Task: estimate the rev-vdW-DF2 result for the loss of one O atom from adsorbed N2O to the Ru(0001) surface, leaving N2* and O*, at a CH2CHCHCH2 precoverage of 2.0 per nm² (A = 1.02 nm²).
Answer: N–O distance in the transition state, breaking bond 1.70 angstrom, absolute value of the transition-state imaginary frequency, frozen slab 438 cm⁻¹, Q_ads^TS (Bader, net) -1.31 e and ZPE correction to the forward barrier -0.03 eV